- ordered W0.5Mo0.5O3 (P4mm, no. 99), at 1.5 gigapascals: GGA-PBE (remark: doubtful) lowest zone-centre optic mode frequency (negative when imaginary) -329.1 cm^-1
- ordered Hf0.5Zr0.5N (P4/mmm, no. 123): GGA-PBE lowest zone-centre optic mode frequency (negative when imaginary) 167.7 cm^-1
- PtS2 (P-3m1, no. 164), ε_biax = -1% in the (0001) plane: rVV10 lowest zone-centre optic mode frequency (negative when imaginary) 275.7 cm^-1
- InAlO3 (Imma): GGA-PBEsol lowest zone-centre optic mode frequency (negative when imaginary) 15.78 cm^-1